* SnCa3F2 [Cmcm], under 0.5 GPa pressure: DFT-HSE06 (remark: doubtful) mean electron mass 0.51 electron masses
* RbAlBiH [P3m1]: HSEsol mean electron mass 0.08 electron masses
* MgCdPb2O4 [Pmm2], on the lattice of MgCdSn2O4: r²SCAN+D3(BJ) (remark: doubtful) mean electron mass 0.48 electron masses
* Ti3SrO7 [P2_1/m], uniaxial strain ∥ [100]: +1%: DFT-r2SCAN mean electron mass 1.67 electron masses
* SnBeLi2Se4 [I-4], under 0.5 GPa pressure: DFT-r2SCAN (remark: doubtful) mean electron mass 0.37 electron masses
* K2CaSe2 [P-3m1], under biaxial strain of +1.6% in the (10-10) plane, other dimensions fixed: DFT-HSE06 mean electron mass 0.27 electron masses
* AlGaZnS4 [I-4], under 2 GPa pressure: GLLB-SC mean electron mass 0.32 electron masses
* KBiF6 [R-3]: PBEsol+SOC mean electron mass 1.09 electron masses
* Pb3MgS4 [C2/m]: DFT-PBEsol mean electron mass 0.24 electron masses
* Zn3Pb3S2Se4 [Cm]: DFT-PBEsol mean electron mass 0.43 electron masses
* SnIn2SrO6 [R-3], -0.5% (0001) biaxial strain: DFT-HSE06 mean electron mass 0.34 electron masses
* SnZn6SSe6 [R3m]: TM mean electron mass 0.16 electron masses
* GaYAg2GeO6 [C2], under 3 GPa pressure: DFT-r2SCAN mean electron mass 0.47 electron masses
* K6H4ClF [C2/m]: DFT-r2SCAN mean electron mass 0.55 electron masses
* alpha-As2Te3 [C2/m], uniaxial strain ∥ [001]: +1%: r²SCAN+D3(BJ) mean electron mass 0.13 electron masses [measured: unstrained As2Te3 (C2/m): electron mass 0.36 m_e (300 K)]
* Sc2Ca3O6 [I4/mmm], at the lattice parameters of Ca3Al2O6: DFT-PBEsol (remark: doubtful) mean electron mass 1.20 electron masses
* Cd4Se2STe [I-42m]: DFT-PBEsol mean electron mass 0.06 electron masses
* Pb2TiBaO6 [F-43m]: DFT-PBEsol mean electron mass 0.37 electron masses
* Sn2CdMgO4 [Pmm2]: TASK (remark: doubtful) mean electron mass 0.45 electron masses
* PbTeO3 [P2_1/c]: DFT-r2SCAN mean electron mass 0.74 electron masses
* C6H5NO3 [P2_1/m], under 1 GPa pressure: rev-vdW-DF2 mean electron mass 2.19 electron masses
* Mg2HgZnS4 [I-42m]: DFT-PBEsol mean electron mass 0.19 electron masses
* SnZn2GeN4 [Pmn2_1]: WC mean electron mass 0.12 electron masses
* C6H8Br2N2Ni [P2/c]: SOGGA mean electron mass 1.96 electron masses